Calculated properties

formula & system & method & remark & segregation energy from a substitutional site in bulk Rh (negative if bound) (most stable site) [eV] \\
\hline
Co at the Σ7 symmetric tilt GB with (321) boundary plane and [-111] rotation axis in fcc Rh & one solute atom per 0.81 nm² & PBEsol & the same calculation in r2SCAN missed its lab check & -0.33 \\